First-principles data

DFT-PBEsol gives the band of the bend of OH bonded to Mo and Si (one mode per cell) at the reacting site before the step O-H* + O-MoCl4* → (O)2MoCl3* + HCl (earlier: MoCl5 binds at O-H and loses Cl as HCl) on amorphous SiO2 slab bearing 4.1 OH per square nanometer of surface (simulation cell of 1.5 nm²) (remark: not checked against measurements; one small patch, and a learned potential made the glass) an absolute IR intensity A per cell (E-field perpendicular to the surface) of 47 km/mol. DFT-PBEsol predicts that the band of the twist of SiH2 bonded to two Ge (one mode per cell) at the reacting site after the step SiH2(g) → SiH2* (at neighbouring atoms of two dimers in one row (bare Ge and bare Ge)) on pristine Si(001)(2×1) (simulation cell of 2.4 nm²) (remark: not checked against measurements; the product may have lower forms; rough, from few k-points) has a total in-plane IR intensity per cell (both components added) of 5.7 km/mol.